Calculated properties

We ran r2SCAN meta-GGA on an additional rhodium atom in the amorphous Si4O5N2 matrix (-1 charge state, Fermi level at the middle of the gap, averaged over supercells using the most stable site in each) (remark: not checked against measurements; a learned potential made the glass) and found that its solution energy (against bulk Rh) is 2.19 eV and its solution energy (against a free Rh atom) is -3.21 eV.
When the reaction H2(g) + C2H5* → H* + C2H6(g) (exchange with a surface group; the molecule's H atom bonds to the surface group's C atom, and the rest of the molecule stays on the surface) at a surface Ga atom on otherwise unpassivated GaN(10-10) surface (H adsorbed on a neighbouring N atom, 1.32 nm² slab cell) is calculated with r2SCAN+rVV10, the H-C distance at the transition state (a bond that the reaction forms) is 1.46 Å, the H-H distance at the transition state (a bond that the reaction breaks) is 1.00 Å, the Ga-C distance at the transition state (a bond that the reaction breaks) is 2.16 Å and the lower bound on the transition state's imaginary frequency is 928 cm-1.